copper thiophosphate (space group Pmn21, #31), under biaxial strain of -0.8% in the (001) plane by r2SCAN (remark: without LO-TO splitting) → ω_max(Γ) 504 cm⁻¹; vs observed: unstrained Cu3PS4 (Pmn21): highest zone-centre phonon 539 cm⁻¹ (298 K, A' mode, IR and Raman)
H1 S2 Sb1 (space group C2/m, #12), under biaxial strain of +2.4% in the (010) plane by r2SCAN+D3(BJ) (remark: without LO-TO splitting) → ω_max(Γ) 2609 cm⁻¹
4H-silicon carbide by M05 → theoretical VBM–CBM gap 3.98 eV; vs observed: band gap 3.2 eV (4H, 300 K)
Zr4B2TeSe (space group P-6m2) by HISS → V/N 18.2 Å^3/atom
Au4 Ca1 Pd1 (space group F-43m, #216) by HSE06 → min. optical phonon freq. at Γ (imag. as negative) 38.20 cm⁻¹
Na2 O4 Rb1 Sb1 (space group I-42m, #121), under biaxial strain of +3% in the (001) plane by r2SCAN → V/N 17.5 Å^3/atom
Ag2LuGaSe2Te2 (space group C2) by PBEsol → V/N 28.9 Å^3/atom
Pb2Sn3HgSe6 (space group Cm) by HSE06 → theoretical VBM–CBM gap 0.83 eV